## CdB2O4 (space group No. 40)
DFT-HSE06 results
calculated minimum direct band gap: 5.42 eV

## Ca3Cu2Mn3O12 (space group No. 1)
r²SCAN+U results
calculated minimum direct band gap: 1.19 eV

## MgHfF6 (space group Fm-3m)
PBE0 results
calculated minimum direct band gap: 10.48 eV
density: 4.14 g/cc
formation energy with respect to competing phases: -51 meV per atom

## LiBe2InTe4 (space group No. 82)
HSEsol results
calculated minimum direct band gap: 2.05 eV
density: 5.15 g/cc
formation energy with respect to competing phases: 24 meV per atom

## PtF4 (space group No. 15), no spin
r²SCAN+rVV10 results
calculated minimum direct band gap: 1.23 eV

## KScW2O8 (space group No. 15)
DFT-HSE06 results
calculated minimum direct band gap: 4.72 eV

## CdV2O4 (space group No. 88)
r²SCAN+U results
calculated minimum direct band gap: 1.43 eV

## yellow-phase RbSnI3
DFT-HSE06 results
calculated minimum direct band gap: 2.68 eV

## NaInAl2S4 (space group P4/mcc)
r²SCAN+rVV10 results
calculated minimum direct band gap: 0.87 eV

## PBrCl8 (space group No. 44)
r²SCAN+D4 results
calculated minimum direct band gap: 2.32 eV

## Rb2CuAuBr6 (space group No. 14)
HSEsol results
calculated minimum direct band gap: 1.48 eV
calculated electronic band gap Eg with SOC included: 1.48 eV
density: 4.73 g/cc
formation energy with respect to competing phases: 4 meV per atom

## AlVO4 (space group No. 14)
DFT-r2SCAN results
calculated minimum direct band gap: 3.82 eV